(121)-oriented dysprosium aluminate perovskite surface; r2SCAN (remark: 4f levels left out); IP: 6.68 eV
(001)-oriented DyHCl2 surface (P2_1/m); r2SCAN+rVV10 (remark: 4f levels left out); IP: 7.44 eV
(0001)-oriented trigonal iron thiogallate surface; r2SCAN+rVV10; IP: 4.57 eV
(100)-oriented Cu8GeS6 surface (Pna2_1); r2SCAN; IP: 5.16 eV
AgCdAlTe3 (Cm), (010) surface; r2SCAN; IP: 5.42 eV
(100)-oriented PbBi2S4 surface (Pnma); r2SCAN; IP: 5.38 eV
(112)-oriented BaNd2ZnO5 surface (I4/mcm); r2SCAN (remark: 4f levels left out); IP: 5.05 eV
(11-20)-oriented Mg3HgTe4 surface (R3m); r2SCAN+rVV10; IP: 5.62 eV
(001)-oriented Ba2HfS4 surface (I4/mmm); r2SCAN+rVV10; IP: 4.72 eV
(010)-oriented YInTe3 surface (Ama2); r2SCAN+rVV10; IP: 5.73 eV
CaH2P2O7 (C2/c), (112) surface; r2SCAN+rVV10; IP: 7.75 eV
(101)-oriented BaTe4O9 surface (C2/c); r2SCAN; IP: 5.27 eV
LaGaTe2 (P21/m), (011) surface; r2SCAN; IP: 4.78 eV
(011)-oriented BaZn2O3 surface (Immm); r2SCAN; IP: 3.28 eV
MnTa2O6 (P42/mnm), (110) surface; r2SCAN+U; IP: 6.53 eV
(111)-oriented double perovskite YNMO surface; r2SCAN+U; IP: 6.11 eV
(121)-oriented Li3AgS2 surface (Ibam); r2SCAN; IP: 4.75 eV
(100)-oriented diamond cubic silicon surface (Fd-3m); r2SCAN; IP: 5.11 eV; vs lab value: ionisation energy = 5.3 eV (diamond, single crystal, (100) face, clean 2x1 reconstructed surface)
(001)-oriented Cu2HgSiS4 surface (I-42m); r2SCAN+rVV10; IP: 5.13 eV
SnTe (Pnma), (100) surface; r2SCAN+rVV10; IP: 4.32 eV
(11-2)-oriented yavapaiite-type BaHf(PO4)2 surface; r2SCAN; IP: 7.17 eV
MoF3 (R-3c), (01-12) surface; r2SCAN+U; IP: 7.21 eV
lanthanum sulfide (La2S3) (P2_1/m), (30-1)-oriented surface; r2SCAN; IP: 5.87 eV
(310)-oriented Ag2HgSI2 surface (Cmc2_1); r2SCAN+rVV10; IP: 6.15 eV
(010)-oriented Ba4Ce2In2O11 surface (Pm); r2SCAN; IP: 3.50 eV
(110)-oriented RbCrV2O7 surface (P2_1/c); r2SCAN+U; IP: 5.90 eV
nickel orthovanadate (Ni3V2O8) (Cmce), (110)-oriented surface; r2SCAN+U+rVV10; IP: 7.52 eV
(001)-oriented Y2CrSbO7 surface (Imma); r2SCAN; IP: 3.11 eV
(111)-oriented YSc3O6 surface (Ia-3); r2SCAN; IP: 6.07 eV
(0001)-oriented rhombohedral K2Sn2O3 surface (R-3m); r2SCAN+rVV10; IP: 2.90 eV
(0001)-oriented Bi2GeTe4 surface (R-3m); r2SCAN+D4; IP: 5.37 eV
Rb3AuSn4 (Pmmn), (110) surface; r2SCAN+rVV10; IP: 2.44 eV